First-principles data

| Crystal | Space group | System | Theory | A_iso(¹³C) [MHz] | b(¹³C) (where A∥ = a + 2b) [MHz] | Voronoi spin population of the atom [electrons] |
|---|---|---|---|---|---|---|
| C | Fd-3m | Mo on C's site, charge -1, spin 1/2, about D2d symmetry, nucleus: C with 4 C at 1.54 to 1.56 Å, 2.96 Å from the atom with the most spin, mean of 4 alike | HSE06 | 1.80 | 0.76 | 0.004 |
| 4H-carborundum | - | C_Si–F_C center, 4H polytype, charge 0, spin 1/2, on the hexagonal site of Si and the quasi-cubic site of C, about Cs symmetry, nucleus: C with 3 C at 1.57 Å, part of the defect and with the most spin | PBEsol on HSE06 geometries | 65.6 | 51.9 | 0.482 |